First-principles data

The (100) face of TiSnSb [Fddd] (8.2 Å thick film) was studied in HSE12 (remark: doubtful: it includes the strain energy of another functional's geometry), where its γ_surf equals 1.22 J/m^2. Within BEEF-vdW, the (11-20) surface of RbLuO2 [P63/mmc] (5.1 Å film) (remark: doubtful: it includes the strain energy of another functional's geometry) is found to have a γ_surf of 1.01 J/m^2. A neutral Zn-site vacancy (V(Zn)) (site 2 of 4) in Zn6S5Te [R3] (24 atoms per supercell) was studied in HSE06 (remark: doubtful: a missing or small moment may come from starting with too little spin, or none), where its calculated largest spacing between adjacent energy levels near the Fermi level equals 2.514 eV. Within HSE06, the (101) face of Nb2Cu [I4/mcm] (13.3 Å thick film) (remark: doubtful: it includes the strain energy of another functional's geometry) is found to have a γ_surf of 2.37 J/m^2. Within r2SCAN, a neutral O-site vacancy (V(O)) (4-fold site) in perovskite ytterbium chromite (40 atoms per supercell) (remark: 4f levels left out; 4f moments left out) is found to have a calculated largest spacing between adjacent energy levels near the Fermi level of 1.136 eV and a calculated gap between the highest occupied and lowest unoccupied levels of 1.136 eV. The (110) face of V5WRu4 [P4/mmm] (6.3 Å thick film) was studied in PBEsol, where its work function Φ equals 4.81 eV. Within LDA, Fe-site Mn (Mn(Fe)) in iron phosphate [C2221] (1 of 4 replaced) (remark: not the ground state) is found to have a calculated largest spacing between adjacent energy levels near the Fermi level of 0.969 eV and a calculated gap between the highest occupied and lowest unoccupied levels of 0.969 eV. Within SCAN+rVV10, the (11-20) face of TiCoSi4 [R-3m] (9.0 Å thick film) is found to have a work function Φ of 4.59 eV. A neutral Hf-site vacancy (V(Hf)) (site 1 of 2) in Hf2Se3 [P21/m] (30 atoms per supercell) was studied in PBEsol (remark: doubtful: it relaxed to a cell whose proportions differ from the given one's by over 8%), where its density of states N(E) averaged over approximately E_F ± 0.4 eV equals 0.404 states/eV per atom. An ultrathin sheet of AlGeTe3 [Cmc21] (N = 2 layers) was studied in rev-vdW-DF2, where its density of states N(E) averaged over approximately E_F ± 0.2 eV equals 0.430 states/eV per atom. HfFe5B2 [Immm] was studied in BLYP, where its density of states N(E) averaged over approximately E_F ± 0.4 eV equals 0.625 states/eV per atom, its spin polarization around the Fermi energy equals -19.63 % and its highest spin moment of any atom equals 2.068 μB. The (110) face of Fe3Al2B2 [Cmmm] (8.5 Å thick film) was studied in SevenNet-l3i5 (machine-learned potential), where its γ_surf equals 2.81 J/m^2. Within HSE06, TiRhCoSn [F-43m] (remark: not the ground state) is found to have a highest spin moment of any atom of 1.822 μB. Within HSE06, TmNiSb [F-43m] is found to have a density of states N(E) averaged over approximately E_F ± 0.4 eV of 1.395 states/eV per atom, a spin polarization around the Fermi energy of -95.73 % and a highest spin moment of any atom of 1.799 μB. The (100) face of ordered AlP0.2As0.2Sb0.6 [Imm2] (8.4 Å thick film) was studied in sX-LDA, where its calculated electronic band gap equals 0.98 eV. TiNiAl6 [C2] was studied in LDA, where its density of states N(E) averaged over approximately E_F ± 0.4 eV equals 0.417 states/eV per atom. Within PBEsol, the (100) face of RbCrI3 [C2/m] (6.8 Å thick film) is found to have a net spin moment of 0.80 Bohr magnetons per atom. Within PBEsol, HfZr2Fe4Co5 [P1] is found to have a V/N of 12.9 A^3/atom. Within r2SCAN, a sheet of Pd5SnSe2 [I4/mmm] (2 layers) is found to have a work function Φ of 5.01 eV. The (010) face of RuIrCo4 [Amm2] (3.9 Å thick film) was studied in r2SCAN, where its density of states N(E) averaged over approximately E_F ± 0.2 eV equals 1.033 states/eV per atom, its spin polarization around the Fermi energy equals -41.01 % and its highest spin moment of any atom equals 2.095 μB. Within r2SCAN, Rb2KNb3O9 [P3m1] is found to have a V/N of 13.5 A^3/atom. Cd-site Zn (Zn(Cd)) in cadmium diarsenide [I4122] (1 of 8 replaced) was studied in SG4, where its substitution energy E_sub equals -0.01 eV. A neutral Cd-site vacancy (V(Cd)) in CdGa2SiO6 [P-3m1] (supercell size: 40 atoms, reference: pure elements) was studied in r²SCAN+rVV10, where its ΔE_f equals 4.71 eV. Within HSE03, SrCoO2Br [Cmcm] is found to have a highest spin moment of any atom of 1.877 μB.